At the r2SCAN+rVV10 level, a C atom (in C3H9HfO3; bonded to 3 H and O; C-O 1.40 Å; one of 2 alike) of reacted Hf(OMe)4 (split into C3H9HfO3 (on O and Si) and CH3O (on Si)) on dried amorphous SiO2 substrate with exposed, strained silicon sites and 1.4 × 10¹⁴ free OH groups per cm² (surface coverage 0.69 nm⁻²) (remark: one small patch, and a learned potential made the glass; the surface is metastable, as it has a lower form; other products may be lower) shows a bonded C–H distance of 1.09 Å and a height along the surface normal, measured from the adsorbate-free slab's topmost heavy atom of 2.7 Å.